Calculated properties

DD-PBE0 on HSE06 geometries run on monoclinic ZrO₂ (space group P2₁/c, no. 14), Ti_Zr defect, charge +1, spin 1/2, about C1 symmetry, nucleus: Zr with 7 O at 2.04 to 2.26 Å, 2.26 Å from the atom with the most spin (remark: hardly checked against measurements for such a metal; a lower, rearranged state exists; the isotropic part lacks core polarization) finished: ⁹¹Zr dipolar hyperfine term T (A∥ = a_iso + 2T) = 0.45 MHz